DFT results

We ran HSE06 hybrid DFT on PdIrGe2 (Pmc2_1) and found that its average volume per atom is 15.7 A^3/atom.
When CaRuCoAs2 (I-4m2) is calculated with r2SCAN meta-GGA, the ρ_0λ along c is 17.05 10⁻¹⁶ Ω m².
When TiMoS2Te2 (P-6m2) is calculated with rVV10, the average volume per atom is 22.6 A^3/atom.
We ran DFT (PBEsol) on HgZn3S4 (P-43m) and found that its min. optical phonon freq. at Γ (imag. as negative) is 48.87 1/cm and its optical birefringence (extraordinary minus ordinary) is 0.000.